Within vdW-DF-cx, Hf2 Se8 Sn1 V1 in P-3m1 (remark: doubtful: it includes the strain energy of another functional's geometry) is found to have a formation energy of -0.94 eV per atom.

Mg1 Sb2 Sn1 in Ima2 was studied in PET-OMat-S (machine-learned potential), where its formation energy equals -0.04 eV per atom.

Within PBE+U, F18 Li6 Ti1 V2 in C2 is found to have a formation energy of -3.29 eV per atom.

ZrNiSi4 in P2/c was studied in PW91 (remark: doubtful: it includes the strain energy of another functional's geometry), where its formation energy equals -0.26 eV per atom.

Within DFT (LDA), Al2 O6 Sn1 Sr1 in P4/mmm (remark: doubtful: it includes the strain energy of another functional's geometry) is found to have a formation energy of -2.62 eV per atom.

Pb1 Sr1 in Cmcm was studied in PET-MAD-S 1.6 (machine-learned potential), where its formation energy equals -0.73 eV per atom.

Experimentally, ZrN (Fm-3m) has a formation enthalpy of -1.8928 eV/atom (298.15 K). Within BLYP, rocksalt ZrN in Fm-3m is found to have a formation energy of -1.70 eV per atom.

Experiment gives GeS (orthorhombic, Pnma) a formation enthalpy of -69 kJ/mol. rocksalt GeS in Fm-3m was studied in DFT (LDA), where its formation energy equals -0.37 eV per atom.